First-principles data

Formula, System, Functional, Remark, In 3d core-level binding energy shift relative to the In average in the defect-free film [eV]
amorphous In-Zn oxide (In:Zn = 1:1), "In atom (neighbours O at 2.06, 2.11, 2.14, 2.26 and 2.38 Å; nearest metal In at 3.37 Å; 3.55 Å from the defect) at an O vacancy (charge +2; the missing O was bonded to 4 In; nearest metals In at 2.3 Å, In at 2.5 Å, In at 2.7 Å, In at 2.8 Å and Zn at 3.1 Å)", HSE06 ΔSCF on r²SCAN geometries, "not checked against measurements; a learned potential made the glass; includes a lasting rearrangement of the glass; without the cell's charged background, about 0.2 eV higher per unit of positive charge", 0.55